DFT results

According to PBE, Zr-site Hf (Hf(Zr)) in ZrSnTe (P4/nmm) (substitution level 1/8) has a density of states within about 0.4 eV of the Fermi level of 0.278 states/eV per atom.
According to PBE, Y-site Zr (Zr(Y)) in YCoGa₅ (P4/mmm) (substitution level 1/4) has a density of states within about 0.4 eV of the Fermi level of 0.350 states/eV per atom.